Simulation summary

MgO (space group Fm-3m), Tc on Mg's site, charge +3, spin 1, about D4h symmetry, nucleus: Mg with 6 O at 2.03 to 2.18 Å, 3.06 Å from the atom with the most spin, mean of 8 alike by PBEsol on HSE06 geometries (remark: the isotropic part lacks core polarization) => ²⁵Mg isotropic hyperfine coupling constant -1.44 MHz, anisotropic ²⁵Mg hyperfine coupling constant b (A∥ = a + 2b) -0.23 MHz